Simulation summary

At the HSE06 with independent particles level, TlMnBr3 [Cmcm, no. 63] (wavelength: 193) shows an absorption coefficient α at λ = 193 nm from the HSE06 band structure of 100.30 per μm, an ε∞ (HSE06-IPA) of 4.42 and a HSE06 Abbe number of 20.8. At the HSE06 with independent particles level, TaON [Pca21, no. 29] (wavelength: 193) shows an absorption coefficient α at λ = 193 nm from the HSE06 band structure of 110.92 per μm, an ε∞ (HSE06-IPA) of 6.55 and a HSE06 Abbe number of 16.5. According to HSE06 with independent particles, TlPbMn2SeBr5 [Amm2, no. 38] (wavelength: 193) has an absorption coefficient α at λ = 193 nm from the HSE06 band structure of 110.89 per μm, an ε∞ (HSE06-IPA) of 5.04 and a HSE06 Abbe number of 15.8. According to HSE06 with independent particles, MgPdO3 [R-3, no. 148] (wavelength: 193) has an absorption coefficient α at λ = 193 nm from the HSE06 band structure of 138.11 per μm, an ε∞ (HSE06-IPA) of 5.90 and a HSE06 Abbe number of 10.9. At the HSE06 with independent particles level, NaNiF5 [P212121] (wavelength: 193) shows an absorption coefficient α at λ = 193 nm from the HSE06 band structure of 66.24 per μm, an ε∞ (HSE06-IPA) of 3.04 and a HSE06 Abbe number of 12.6. At the HSE06 with independent particles level, AgMgF5 [C2/c, no. 15] (wavelength: 193) shows an absorption coefficient α at λ = 193 nm from the HSE06 band structure of 88.79 per μm, an ε∞ (HSE06-IPA) of 2.75 and a HSE06 Abbe number of 11.6. According to HSE06 with independent particles, MoO3 [I23, no. 197] (wavelength: 193) has an absorption coefficient α at λ = 193 nm from the HSE06 band structure of 107.02 per μm, an ε∞ (HSE06-IPA) of 5.25 and a HSE06 Abbe number of 14.7. As measured, MoO3 (Pnma) has an electronic permittivity of 5.7. According to HSE06 with independent particles, PbSc2S4 [Pnma] (wavelength: 193) has an absorption coefficient α at λ = 193 nm from the HSE06 band structure of 135.26 per μm and an ε∞ (HSE06-IPA) of 7.56.